Computed values

According to optB88-vdW, Hf substituting for Nb in LaNbO4 (space group I41/a) (1 in 8) has a M_tot per cell of 1.002 Bohr magnetons and a maximum site-projected spin moment of 0.095 Bohr magnetons. At the DFT-PBEsol level, the (100) surface of RbTl2F7 (space group Cmmm) (3.4 Å film) shows a surface energy γ of 0.38 J/m2.